{"compound": "near-interface Ga vacancy with 3 added H in an amorphous SiO₂/amorphous InGaZnO₄ stack", "system": "2.6 Å deep in a-InGaZnO₄, measured from interface 1", "method": "HSE06", "remark": "one site in one model; this method missed its lab check", "isotropic 17O hyperfine parameter at the most spin-polarized atom in charge state +1 [MHz]": -46.6}